Computed values

r2SCAN run on L12 MnNi3 [Pm-3m] finished: reflectance at 450 nm = 58 %, reflectance at 550 nm = 64 %, reflectance at 633 nm = 53 %, reflectance at 650 nm = 50 %
r2SCAN run on IrMg2Li [Fm-3m] finished: reflectance at 450 nm = 60 %, reflectance at 550 nm = 64 %, reflectance at 633 nm = 67 %, reflectance at 650 nm = 66 %